{"compound": "non-crystalline In–Ga–Zn oxide with [In]:[Ga]:[Zn] = 2:1:3", "system": "In atom (neighbours O at 2.08, 2.10, 2.14, 2.16 and 2.16 Å; nearest metal Zn at 2.93 Å; 5.45 Å from the defect) at an O vacancy (charge +1; the missing O was bonded to 2 In and 2 Zn; nearest metals In at 1.8 Å, Zn at 1.8 Å, Zn at 2.4 Å, In at 2.4 Å and Zn at 3.7 Å)", "method": "HSE06 on r2SCAN geometries", "remark": "a learned potential made the glass; it may ionize in a larger cell; this form is never the stable one in HSE06", "site-projected s spin magnetisation (PAW sphere) [electrons]": 0.002, "α minus β p-electron population in the atom's PAW sphere [electrons]": 0.002, "d-orbital spin population in the atom's PAW sphere [electrons]": 0.001}
{"compound": "non-crystalline In–Ga–Zn oxide with [In]:[Ga]:[Zn] = 1:3:2", "system": "H atom (neighbours Ga at 1.64 Å (which has 3 O), Ga at 1.97 Å (3 O); nearest O at 2.78 and 2.81 Å) at an O vacancy holding one H (charge 0; as H on metal; the missing O was bonded to 3 Ga; nearest metals Ga at 1.8 Å, Ga at 1.8 Å, Ga at 2.0 Å, Ga at 3.5 Å and Zn at 3.5 Å)", "method": "LAK on r2SCAN geometries", "remark": "a learned potential made the glass; it may ionize in a larger cell; this form is never the stable one in HSE06", "site-projected s spin magnetisation (PAW sphere) [electrons]": 0.018}
{"compound": "non-crystalline In–Ga–Zn oxide with [In]:[Ga]:[Zn] = 1:1:2", "system": "O atom (neighbours Zn at 1.95 Å (which has 3 O), Zn at 1.98 Å (3 O), In at 2.18 Å (6 O), In at 2.23 Å (5 O); 2.84 Å from the defect) at an O vacancy (charge +1; the missing O was bonded to 1 In, 1 Ga and 2 Zn; nearest metals Zn at 1.9 Å, Zn at 1.9 Å, In at 2.2 Å, Ga at 2.9 Å and Ga at 3.6 Å)", "method": "HSE06 on r2SCAN geometries", "remark": "a learned potential made the glass; it may ionize in a larger cell; this form is never the stable one in HSE06", "site-projected s spin magnetisation (PAW sphere) [electrons]": 0.007, "α minus β p-electron population in the atom's PAW sphere [electrons]": 0.049}
{"compound": "amorphous ternary oxide containing indium and gallium in a mole ratio of 1 to 2", "system": "In atom (neighbours O at 2.11, 2.17 and 2.23 Å; H at 2.11 Å; nearest metal Ga at 3.19 Å; 2.07 Å from the defect) with the most spin in its sphere at an O vacancy holding one H (charge 0; as H on metal; the missing O was bonded to 1 In and 3 Ga; nearest metals Ga at 2.1 Å, In at 2.1 Å, Ga at 2.3 Å, Ga at 2.4 Å and Ga at 3.3 Å)", "method": "LAK on r2SCAN geometries", "remark": "a learned potential made the glass; this form is never the stable one in HSE06", "site-projected s spin magnetisation (PAW sphere) [electrons]": 0.225, "α minus β p-electron population in the atom's PAW sphere [electrons]": 0.083, "d-orbital spin population in the atom's PAW sphere [electrons]": -0.008}
{"compound": "amorphous ternary oxide containing indium and zinc in a mole ratio of 1 to 3", "system": "O atom (neighbours Zn at 1.92 Å (which has 4 O), Zn at 1.94 Å (4 O), In at 2.05 Å (3 O); 2.83 Å from the defect) at an O vacancy (charge +1; the missing O was bonded to 2 In and 2 Zn; nearest metals In at 1.8 Å, In at 2.3 Å, Zn at 2.5 Å, Zn at 2.9 Å and Zn at 2.9 Å)", "method": "LAK on r2SCAN geometries", "remark": "a learned potential made the glass; it may ionize in a larger cell; this form is never the stable one in HSE06", "site-projected s spin magnetisation (PAW sphere) [electrons]": 0.008, "α minus β p-electron population in the atom's PAW sphere [electrons]": 0.102}
{"compound": "non-crystalline In–Ga–Zn oxide with [In]:[Ga]:[Zn] = 2:3:1", "system": "In atom (neighbours O at 2.09, 2.16 and 2.17 Å; nearest metal Zn at 3.15 Å; 2.15 Å from the defect) with the most spin in its sphere at an O vacancy holding one H (charge 0; as H on metal; the missing O was bonded to 2 Ga and 1 Zn; nearest metals Zn at 2.1 Å, In at 2.1 Å, In at 2.5 Å, Ga at 3.2 Å and Ga at 3.6 Å)", "method": "LAK on r2SCAN geometries", "remark": "a learned potential made the glass; this form is never the stable one in HSE06", "site-projected s spin magnetisation (PAW sphere) [electrons]": 0.195, "α minus β p-electron population in the atom's PAW sphere [electrons]": 0.089, "d-orbital spin population in the atom's PAW sphere [electrons]": -0.008}
{"compound": "a-InGaZnO₄ model prepared by cooling at 270 K/ps", "system": "In atom (neighbours O at 2.07, 2.12, 2.14 and 2.16 Å; nearest metal Zn at 2.96 Å; 2.42 Å from the defect) at an O vacancy (charge +1; the missing O was bonded to 1 In, 1 Ga and 2 Zn; nearest metals Ga at 1.7 Å, In at 2.4 Å, Zn at 2.4 Å, Zn at 2.9 Å and Zn at 3.4 Å)", "method": "DFT (r2SCAN)", "remark": "a learned potential made the glass; the structure isn't a minimum in HSE06; this form is never the stable one in HSE06", "site-projected s spin magnetisation (PAW sphere) [electrons]": 0.010, "α minus β p-electron population in the atom's PAW sphere [electrons]": 0.012, "d-orbital spin population in the atom's PAW sphere [electrons]": 0.007}
{"compound": "amorphous ternary oxide containing indium and gallium in a mole ratio of 1 to 5", "system": "O atom (neighbours Ga at 1.80 Å (which has 3 O), Ga at 1.91 Å (5 O), In at 2.28 Å (6 O); 2.0 Å from the defect) at an O vacancy (charge +1; the missing O was bonded to 3 Ga; nearest metals Ga at 1.7 Å, Ga at 1.9 Å, Ga at 2.2 Å, Ga at 3.4 Å and Ga at 3.5 Å)", "method": "HSE06 on r2SCAN geometries", "remark": "a learned potential made the glass; this form is never the stable one in HSE06", "site-projected s spin magnetisation (PAW sphere) [electrons]": 0.005, "α minus β p-electron population in the atom's PAW sphere [electrons]": 0.064}
{"compound": "amorphous ternary oxide containing gallium and zinc in a mole ratio of 1 to 1", "system": "Ga atom (neighbours O at 1.83, 1.84 and 1.96 Å; nearest metal Zn at 3.02 Å; 1.87 Å from the defect) with the most spin in its sphere at an O vacancy (charge +1; the missing O was bonded to 2 Ga and 1 Zn; nearest metals Ga at 1.9 Å, Zn at 1.9 Å, Ga at 2.5 Å, Zn at 3.0 Å and Ga at 3.4 Å)", "method": "HSE06 on r2SCAN geometries", "remark": "a learned potential made the glass; this form is never the stable one in HSE06", "site-projected s spin magnetisation (PAW sphere) [electrons]": 0.094, "α minus β p-electron population in the atom's PAW sphere [electrons]": 0.104, "d-orbital spin population in the atom's PAW sphere [electrons]": 0.011}
{"compound": "amorphous ternary oxide containing gallium and zinc in a mole ratio of 2 to 1", "system": "O atom (neighbours Ga at 1.84 Å (which has 4 O), Zn at 1.96 Å (4 O), Zn at 2.05 Å (4 O); 5.2 Å from the defect) at an O vacancy (charge +1; the missing O was bonded to 3 Ga; nearest metals Ga at 1.5 Å, Ga at 2.2 Å, Ga at 2.6 Å, Zn at 3.3 Å and Ga at 3.3 Å)", "method": "HSE06 on r2SCAN geometries", "remark": "a learned potential made the glass; this form is never the stable one in HSE06", "site-projected s spin magnetisation (PAW sphere) [electrons]": 0.008, "α minus β p-electron population in the atom's PAW sphere [electrons]": 0.052}
{"compound": "am-Ga₂O₃", "system": "Ga atom (neighbours O at 1.87, 1.90 and 1.90 Å; H at 1.72 Å; nearest metal Ga at 2.89 Å; 1.57 Å from the defect) at an O vacancy holding one H (charge 0; as H on metal; the missing O was bonded to 3 Ga; nearest metals Ga at 1.6 Å, Ga at 2.0 Å, Ga at 2.1 Å, Ga at 3.3 Å and Ga at 3.4 Å)", "method": "HSE06 on r2SCAN geometries", "remark": "a learned potential made the glass; this form is never the stable one in HSE06", "site-projected s spin magnetisation (PAW sphere) [electrons]": 0.030, "α minus β p-electron population in the atom's PAW sphere [electrons]": 0.031, "d-orbital spin population in the atom's PAW sphere [electrons]": 0.016}
{"compound": "amorphous ternary oxide containing indium and zinc in a mole ratio of 1 to 5", "system": "O atom (neighbours Zn at 1.88 Å (which has 4 O), Zn at 1.91 Å (4 O), Zn at 1.91 Å (3 O); 3.13 Å from the defect) at an O vacancy (charge +1; the missing O was bonded to 4 Zn; nearest metals Zn at 1.8 Å, Zn at 2.1 Å, Zn at 2.3 Å, Zn at 2.6 Å and Zn at 3.6 Å)", "method": "HSE06 on r2SCAN geometries", "remark": "a learned potential made the glass; it may ionize in a larger cell; this form is never the stable one in HSE06", "site-projected s spin magnetisation (PAW sphere) [electrons]": 0.008, "α minus β p-electron population in the atom's PAW sphere [electrons]": 0.049}